Computed values

Calculations on a freestanding HfO$_{2}$ membrane with (001) faces and 12 cation layers, derived from the polar oIII polymorph (Pca2_1) (polar axis [001], positive face: F⁻ added, negative face: O → F, 1 each per 26 Å²) with r²SCAN+rVV10 (remark: not checked against measurements) yield an effective coordination number in cation layer 1, counted from the positively polarized surface of 5.5, an effective coordination number in cation layer 2, counted from the positively polarized surface of 6.9, an effective coordination number in cation layer 3, counted from the positively polarized surface of 6.8, an effective coordination number in cation layer 4, counted from the positively polarized surface of 6.8, an effective coordination number in cation layer 5, counted from the positively polarized surface of 6.8 and an effective coordination number in cation layer 6, counted from the positively polarized surface of 6.8.
With r²SCAN+rVV10, we obtain for a freestanding ZrO$_{2}$ membrane with (101) faces and 3 cation layers, derived from the polar oIII polymorph (Pca2_1) (polar c axis, bare surfaces, positive and negative faces defined by the polarization before relaxation) (remark: not checked against measurements; the film left that phase as it relaxed, and what it became depends on the search) an effective coordination number in cation layer 1, counted from the positively polarized surface of 4.8, an effective coordination number in cation layer 2, counted from the positively polarized surface of 5.8 and an effective coordination number in cation layer 3, counted from the positively polarized surface of 4.8.